MgCdZnHgTe4 (Pmm2), -2% uniaxial strain along [010] by r2SCAN → longest distance from Te to its first shell of neighbours 2.831 Å, mean transverse strain 0.629 %
PtCuPTe2 (Cmc2_1), -1% biaxial strain in the (100) plane by r2SCAN → longest distance from Te to its first shell of neighbours 2.723 Å, strain normal to the (100) plane 0.882 %
Cu4Sb4Se3STe4 (Pm), -3% biaxial strain in the (001) plane by r2SCAN+D3(BJ) → longest distance from Te to its first shell of neighbours 2.600 Å, strain normal to the (001) plane 2.498 %
Pb3SnTe4 (C2/m), +0.5% biaxial strain in the (001) plane by r2SCAN → longest distance from Te to its first shell of neighbours 3.283 Å, strain normal to the (001) plane -0.316 %
Ag5Te2Se (C2/c), -1.2% biaxial strain in the (001) plane by r2SCAN → longest distance from Te to its first shell of neighbours 3.110 Å, strain normal to the (001) plane 0.835 %
SnTe (Pnma) by r2SCAN+rVV10 → longest distance from Te to its first shell of neighbours 2.988 Å
AgSnGe2Te4 (P2/m), +1.5% uniaxial strain along [010] by r2SCAN → longest distance from Te to its first shell of neighbours 3.082 Å
Mg4WTe3O16 (C2), -3% biaxial strain in the (001) plane by HSE06 → longest distance from Te to its first shell of neighbours 1.995 Å, strain normal to the (001) plane 1.755 %
Cu2HgSiS2TeSe (P1), -3% biaxial strain in the (001) plane by HSE06 → longest distance from Te to its first shell of neighbours 2.717 Å, strain normal to the (001) plane 3.632 %
Cu3TaS3Te (R3m), +2% uniaxial strain along [1-100] by HSE06 (remark: doubtful: two programs disagree under PBEsol) → longest distance from Te to its first shell of neighbours 2.668 Å
BeZnSeTe (Pmm2), -1% biaxial strain in the (010) plane by r2SCAN → longest distance from Te to its first shell of neighbours 2.580 Å, strain normal to the (010) plane 0.619 %
Be2Zn2STe3 (Pmm2), at 2 GPa by HSE06 → longest distance from Te to its first shell of neighbours 2.585 Å, change in volume -3.068 %
Zr2TaS5Te (Cm), +1% biaxial strain in the (001) plane by r2SCAN+D3(BJ) → longest distance from Te to its first shell of neighbours 2.904 Å, strain normal to the (001) plane -0.559 %
Sc2Sb2Se3Te3 (Pm), at 4 GPa by r2SCAN+D3(BJ) → longest distance from Te to its first shell of neighbours 2.997 Å, change in volume -9.329 %
SbTeSe4 (C2/c), +0.75% biaxial strain in the (001) plane by r2SCAN+D3(BJ) → longest distance from Te to its first shell of neighbours 2.824 Å, strain normal to the (001) plane -0.743 %
CdHg4Se3STe (C222_1), +1% biaxial strain in the (010) plane by r2SCAN → longest distance from Te to its first shell of neighbours 2.817 Å, strain normal to the (010) plane -1.512 %